Computed values

DFT-r2SCAN predicts that an O vacancy with added 2 H near the interface of amorphous Al2O3 on ZnO(11-20) (depth in ZnO = 0.5 Å, relative to interface 1) (remark: one site in one model; not checked against measurements) has a binding energy (positive if bound) relative to 2 free H atoms (charge +2 before and after) of 6.73 eV, a binding energy (positive if bound) relative to 2 free H atoms (charge +1 before and after) of 3.96 eV, a binding energy (positive if bound) relative to 2 free H atoms (charge 0 before and after) of 4.78 eV, a binding energy (positive if bound) relative to 2 free H atoms (Fermi level at mid-gap of ZnO) of 6.73 eV and a binding energy (positive if bound) relative to 2 free H atoms (Fermi level at the CBM of ZnO) of 6.56 eV.

HISS predicts that an O vacancy with added 2 H near the interface of SiO2 on the polar faces of 4H-SiC (a-SiO₂, 5.0 Å from interface 1 with the Si-terminated (0001) face of 4H-SiC) (remark: one site in one model; not checked against measurements) has a binding energy (positive if bound) relative to 2 free H atoms (charge 0 before and after) of 6.33 eV, a binding energy (positive if bound) relative to 2 free H atoms (Fermi level at mid-gap of 4H-SiC) of 6.33 eV and a binding energy (positive if bound) relative to 2 free H atoms (Fermi level at the CBM of 4H-SiC) of 6.33 eV.

HISS gives the V_N + 2H defect close to the interface of Si₃N₄ on the polar faces of GaN (a-Si₃N₄/GaN(0001̄) N-face, interface 2, 1.4 Å into the a-Si₃N₄) (remark: one site in one model; the passivant doesn't stay bonded at the defect; not checked against measurements) a binding energy (positive if bound) relative to 2 free H atoms (Fermi level at the VBM of GaN) of 10.23 eV.

HISS predicts that an O vacancy plus 2 H near the a-HfO₂/a-SiO₂ heterointerface, model 2 (0.3 Å into the a-HfO₂ from interface 1) (remark: one site in one model; a lower structure may be missing; the passivant doesn't stay bonded at the defect; includes a wider rearrangement of the stack; an unsure charge correction; not checked against measurements) has a binding energy (positive if bound) relative to 2 free H atoms (Fermi level at the VBM of amorphous HfO2) of 11.33 eV and a binding energy (positive if bound) relative to 2 free H atoms (Fermi level at mid-gap of amorphous HfO2) of 4.97 eV.

DFT-HSE06 predicts that an As vacancy with added 2 H near the interface of Al2O3 on cation-terminated In0.5Ga0.5As(001) (2.0 Å into the In0.5Ga0.5As from interface 1, the upper cation-terminated (001) face of In0.5Ga0.5As against Al2O3) (remark: one site in one model; the passivant doesn't stay bonded at the defect; includes a wider rearrangement of the stack; its depth differs with its charge; not checked against measurements) has a binding energy (positive if bound) relative to 2 free H atoms (charge +3 before and after) of 5.63 eV and a binding energy (positive if bound) relative to 2 free H atoms (charge +2 before and after) of 5.46 eV.

DFT-r2SCAN predicts that an O vacancy with 2 H atoms added near the interface between HfSiO₄ and Si(001) (d = 0.4 Å from interface 1 (upper Si(001)/a-HfSiO₄ interface) into amorphous HfSiO₄) (remark: one site in one model; a lower structure may be missing; its depth differs with its charge; not checked against measurements) has a binding energy (positive if bound) relative to 2 free H atoms (charge +2 before and after) of 5.68 eV.

DFT-r2SCAN gives an O vacancy with 2 added H near the interface of Al₂O₃ on As-terminated GaAs(001) (interface 1 (upper GaAs(001), As-terminated, against Al₂O₃) + 1.8 Å into a-Al₂O₃) (remark: one site in one model; not checked against measurements) a binding energy (positive if bound) relative to 2 free H atoms (charge 0 before and after) of 5.08 eV, a binding energy (positive if bound) relative to 2 free H atoms (Fermi level at the VBM of GaAs) of 5.08 eV, a binding energy (positive if bound) relative to 2 free H atoms (Fermi level at mid-gap of GaAs) of 5.08 eV and a binding energy (positive if bound) relative to 2 free H atoms (Fermi level at the CBM of GaAs) of 5.08 eV.

HISS predicts that a V_O carrying 2 extra H atoms near the amorphous SiO₂/orthorhombic Hf₀.₅Zr₀.₅O₂(100) interface (at a depth of 3.0 Å in orthorhombic Hf₀.₅Zr₀.₅O₂, measured from interface 1) (remark: one site in one model; a nearby site is lower; a lower state of another sort isn't counted; not checked against measurements) has a binding energy (positive if bound) relative to 2 free H atoms (charge +2 before and after) of 4.39 eV.

DFT-r2SCAN gives the V_O + 2H defect close to the interface of SiO₂ on the polar faces of GaN (a-SiO₂/GaN(0001) Ga-face, interface 1, 0.7 Å into the a-SiO₂) (remark: one site in one model; not checked against measurements) a binding energy (positive if bound) relative to 2 free H atoms (charge +2 before and after) of 6.13 eV, a binding energy (positive if bound) relative to 2 free H atoms (charge +1 before and after) of 5.71 eV, a binding energy (positive if bound) relative to 2 free H atoms (charge 0 before and after) of 6.04 eV, a binding energy (positive if bound) relative to 2 free H atoms (Fermi level at the VBM of GaN) of 6.13 eV, a binding energy (positive if bound) relative to 2 free H atoms (Fermi level at mid-gap of GaN) of 6.12 eV and a binding energy (positive if bound) relative to 2 free H atoms (Fermi level at the CBM of GaN) of 6.04 eV.

DFT-r2SCAN predicts that an O vacancy with 2 H atoms added near the interface between Si₄O₅N₂ and Si(001) (4.7 Å into the a-Si₄O₅N₂ from interface 1) (remark: one site in one model; its depth differs with its charge; not checked against measurements) has a binding energy (positive if bound) relative to 2 free H atoms (charge 0 before and after) of 7.30 eV, a binding energy (positive if bound) relative to 2 free H atoms (Fermi level at mid-gap of Si) of 7.30 eV and a binding energy (positive if bound) relative to 2 free H atoms (Fermi level at the CBM of Si) of 7.30 eV.

DFT-r2SCAN gives an O vacancy decorated with 2 H atoms close to the a-Al₂O₃/bixbyite-In₂O₃(001) interface (0.1 Å into the a-Al₂O₃ from interface 1) (remark: one site in one model; includes a wider rearrangement of the stack; not checked against measurements) a binding energy (positive if bound) relative to 2 free H atoms (charge 0 before and after) of 3.26 eV.

HISS gives the near-interface V_Ga-2H complex at Al₂O₃ on GaN(0001) (0.8 Å inside GaN from interface 1, Al₂O₃/GaN on the (0001) Ga face) (remark: one site in one model; not checked against measurements) a binding energy (positive if bound) relative to 2 free H atoms (charge -1 before and after) of 9.82 eV and a binding energy (positive if bound) relative to 2 free H atoms (Fermi level at mid-gap of GaN) of 9.82 eV.